Simulation summary

We ran HSE06 on Mg$_{2}$Al$_{3}$GaO$_{8}$ (R$\bar{3}$m) and found that its formation energy is -2.92 eV atom⁻¹.
We ran WC on RhPt (R$\bar{3}$m) and found that its average DOS within approximately ±0.2 eV of the Fermi level is 1.681 states/eV per atom and its mean carrier speed at the Fermi energy is 3.776 10⁵ m/s.
We ran PBEsol on CrMnRh$_{4}$Al$_{2}$ (P4/mmm) and found that its average DOS within approximately ±0.4 eV of the Fermi level is 0.641 states/eV per atom, its near-E$_{F}$ spin polarization is 79.35 % and its largest local magnetic moment (spin contribution) is 3.584 μB.
When a neutral cesium vacancy defect in double perovskite NaCs<sub>2</sub>SbCl<sub>6</sub> (Fm-3m) (30-atom cell) is calculated with HSE06 (remark: doubtful: a hybrid seldom loses a moment, so this one has probably kept a false state from its start), the theoretical largest gap near E$_{F}$ is 3.643 eV, the theoretical E$_{LUMO}$ − E$_{HOMO}$ is 0.000 eV, the net spin magnetisation per cell is 0.000 μB and the largest local magnetic moment (spin contribution) is 0.000 μB.
We ran r²SCAN on a (101)-oriented slab of CrAl$_{4}$ (approximately 12 Å in thickness, {215}-oriented with respect to the parent tetragonal axes) and found that its theoretical band-gap energy is 0.00 eV.
When a neutral Ga vacancy (site 2 of 4) in Ga9NAs8 (P31m) (36-atom cell, from the pure elements) is calculated with MACE-MPA-0+D3(BJ) (machine-learned potential), the formation enthalpy is 2.35 eV.
We ran HSE06 on KMnF$_{3}$(001) (P2$_{1}$/m) (d$_{slab}$ = 8.8 Å) (remark: not the ground state) and found that its magnetization M is 1.00 μ_B/atom.
When Mg$_{2}$AuAg (Fm$\bar{3}$m) is calculated with HSE06 (remark: doubtful: it includes the strain energy of another functional's geometry), the formation energy is -0.43 eV atom⁻¹.
When a scandium dopant on a zirconium site in Mg$_{2}$ZrPt$_{3}$ (P4/mmm) (1 in every 4 substituted) is calculated with PBEsol, the ΔE$_{sub}$ is -0.34 eV.
We ran PBEsol on BaSrTiS$_{4}$ (I4mm) and found that its volume per atom is 23.7 Å^3/atom.
When Bi6O3GeS5 (Cm) (far pair) is calculated with r²SCAN (remark: doubtful: the moment doesn't fit the electron count, so bands are partly filled on this k-mesh), the net spin magnetisation per cell is 2.124 μB and the largest local magnetic moment (spin contribution) is 0.663 μB.
When a neutral vacant boron site in Sc$_{2}$NbB$_{6}$ (P6/mmm) (supercell of 27 atoms) is calculated with TPSS, the average DOS within approximately ±0.4 eV of the Fermi level is 0.276 states/eV per atom.
We ran LDA on Zn5Se2Te3 (Imm2) and found that its electron band mass is 0.07 m₀.
When BaCuSi(100) (P4/nmm) (d$_{slab}$ = 6.2 Å) is calculated with rVV10, the workfunction is 2.59 eV.
We ran B1WC on an iron dopant on a titanium site in geikielite (MgTiO$_{3}$) (R$\bar{3}$) (1 in every 8 substituted) and found that its theoretical E$_{LUMO}$ − E$_{HOMO}$ is 2.587 eV.
When ZrNb$_{5}$N$_{6}$ (R32) is calculated with PBEsol, the average DOS within approximately ±0.4 eV of the Fermi level is 0.294 states/eV per atom.